Calculated properties

Formula & Symmetry & measured & Functional & Result \\
\hline
RbTaCl6 & R-3m & - & r2SCAN meta-GGA & hole mass (harmonic mean over directions) 1.740 m_e \\
MoW6Al & R-3m & - & HSE06 hybrid DFT & density of states within about 0.2 eV of the Fermi level 0.371 states/eV per atom; shear modulus (Hill average) 136.2 GPa; Young's modulus (Hill average) 353.9 GPa; elastic constant C11 490.0 GPa; elastic constant C12 213.6 GPa; elastic constant C13 180.9 GPa \\
NaH6PO6 & P212121 & refractive index = 1.4629 (orthorhombic, single listed value) & r2SCAN+D3(BJ)-ATM & mean electronic relative permittivity 2.163; long-wavelength refractive index (mean over directions) 1.471 \\
Ti4WCu3 & P4/mmm & - & r2SCAN meta-GGA & lattice constant a 3.132 Å; lattice constant c 12.14 Å; density 7.895 g/cm³; mean distance to the nearest neighbour 2.677 Å; shortest distance from Cu to its first shell of neighbours 2.664 Å; longest distance from Cu to its first shell of neighbours 3.132 Å \\